Calculated properties

According to r²SCAN+rVV10, 2-atom Fe cluster on α-SiO$_{2}$(101) (cristobalite) with a surface F density of 4.9 nm⁻² (lowest-lying isomer found, unreacted with the support) (remark: this method missed its lab check; rests on an intact structure that is metastable against reacting with the surface; the flat form isn't level) has a binding energy per atom relative to isolated adatoms (positive = bound) of 1.12 eV, an adatom detachment energy (one atom, final state an isolated adatom) of 2.24 eV, an E$_{form}$ per atom (vs. bulk metal) of 3.57 eV and a cluster binding energy per atom with respect to atoms in vacuum (> 0 if bound) of 1.31 eV.

According to r²SCAN+rVV10, Ir_5 supported on CH$_{3}$-passivated Si(111), every top-layer Si atom capped by a single CH$_{3}$ (lowest-lying isomer found, unreacted with the support) (remark: this method missed its lab check; may include a change of the surface itself; an atom lies within the surface; a much lower form counts as reacted only by a slightly stretched bond; includes the cost of raising sunken adatoms to the surface; rests on an intact structure that is metastable against reacting with the surface) has a binding energy per atom relative to isolated adatoms (positive = bound) of -1.77 eV and an adatom detachment energy (one atom, final state an isolated adatom) of -0.77 eV.